| compound | space group | system | method | remark | result | measured |
|---|---|---|---|---|---|---|
| Hf2Rh | I4/mcm | - | PBEsol+DMFT | - | largest lasting moment of a d shell in the paramagnet 0.050 μB; largest instantaneous moment of a d shell 1.233 μB; mass enhancement of the quasiparticles 1.016 | - |
| Cs2K2TiTe4 | C222 | - | r²SCAN | doubtful | mean electron mass 6.20 electron masses | - |
| MgLi<sub>2</sub>SiTe<sub>4</sub> | I-42m | -2% uniaxial strain along [100] | r²SCAN | without LO-TO splitting | top optical phonon 385 cm⁻¹ | - |
| Lu2ZrRh | P4/mmm | on the lattice of Hf2ZrRh | r²SCAN | without LO-TO splitting | top optical phonon 158 cm⁻¹ | - |
| Pt<sub>3</sub>Se<sub>4</sub>Te<sub>2</sub> | P3m1 | -0.8% uniaxial strain along [11-20] | rVV10 | - | volume 23.2 Å³ per atom | - |
| CsRbPb<sub>2</sub>STe<sub>2</sub> | Cm | - | GGA-PBEsol | - | longitudinal speed of sound in a polycrystal 1.869 km/s; transverse speed of sound in a polycrystal 0.828 km/s; elastic Debye temperature 80.32 K | - |
| Zn2SiO4-V | Imma | - | GGA-PBEsol | - | lowest optical phonon at the zone centre (negative if imaginary) 81.68 cm⁻¹; mean electronic relative permittivity 3.985; long-wavelength refractive index (mean over directions) 1.996 | refractive index 1.77 (beta (modified spinel), at 589 nm, greatest principal value) |
| Y2AsBi | P4/nmm | - | rMS-RPBEl | - | volume 32.3 Å³ per atom | - |
| TaTi<sub>2</sub>Mo<sub>9</sub> | Immm | - | r2SCAN+SOC | - | volume 15.8 Å³ per atom | - |
| Au2Cu | P-1 | - | vdW-DF3-opt1 | - | volume 15.4 Å³ per atom | - |
| Na3As-type K<sub>3</sub>As | P6<sub>3</sub>/mmc | - | GGA-PBEsol | without LO-TO splitting | top optical phonon 140 cm⁻¹ | - |
| Ga5P4Sb | Cm | - | r²SCAN | - | mean electron mass 0.26 electron masses | - |